Simulation summary

We ran ωB97X-D3(BJ) on gaseous GeHMe2 (name: hydridodimethylgermanium) and found that its Ge-H distance (center to ligand) is 1.550 Å, its Ge-C distance (center to ligand) is 1.963 Å, its C-Ge-C angle is 110 degrees and its C-Ge-H angle is 110 degrees.
We ran ωB97X-D3(BJ) on gaseous GeH2(iPr)⁻ (singlet, anion of: dihydrido(isopropyl)germanium) and found that its Ge-H distance (center to ligand) is 1.615 Å, its Ge-C distance (center to ligand) is 2.051 Å, its smallest C-Ge-H angle is 95 degrees, its largest C-Ge-H angle is 96 degrees and its H-Ge-H angle is 94 degrees.
When the second intermediate in the aqueous cleavage of the Ge-H bond of Ge(GeH3)2(OH)-H (a cluster model of germanium) by OH⁻ (3 further explicit waters, etchant at 1 mol/L, associative path; at this point: with the bond broken and a new group on the center) is calculated with B3LYP-D4/C-PCM, the Ge-H distance (bond to the leaving group) is 3.454 Å.
When the second transition state in the aqueous oxidation of the Ge-H bond of Ge(SiH3)2F-H (a cluster model of SiGe) by H2O2 (3 further explicit waters, etchant at 1 mol/L, multistep oxidation; at this point: Ge-O forms, H-O forms, Ge-H breaks and O-O breaks) is calculated with B3LYP-D4/C-PCM, the Ge-H distance (bond to the leaving group) is 1.623 Å and the magnitude of the imaginary frequency is 760 cm-1.
We ran B3LYP-D4/C-PCM on the second transition state in the aqueous cleavage of the Ge-H bond of Ge(GeH3)(OH)2-H (a cluster model of germanium) by F⁻ (3 further explicit waters, etchant at 1 mol/L, associative path; at this point: Ge-H breaks) and found that its Ge-H distance (bond to the leaving group) is 2.968 Å and its magnitude of the imaginary frequency is 70 cm-1.
We ran B3LYP-D4/C-PCM on Ge(OH)3-H (solvent: water) (before any attack on the bond shown by the dash) and found that its Ge-H distance (bond to the leaving group) is 1.523 Å.
We ran PBE0-D3(BJ) on gaseous GeH2(AsH3) and found that its Ge-H distance (centre to ligand) is 1.591 Å, its Ge-As distance (centre to ligand) is 2.527 Å, its intrinsic atomic orbital charge on the central Ge is -0.13 e and its Bader charge on the central Ge is 0.65 e.
We ran B3LYP-D4/C-PCM on the first transition state in the aqueous oxidation of the Ge-H bond of Ge(OH)3-H by HO2⁻ (3 further explicit waters, etchant at 1 mol/L, multistep oxidation; at this point: Ge-O forms) and found that its Ge-H distance (bond to the leaving group) is 1.522 Å, its magnitude of the imaginary frequency is 48 cm-1, its Ge-O distance (forming bond) is 2.948 Å and its angle between the forming bond and the bond to the leaving group is 72 degrees.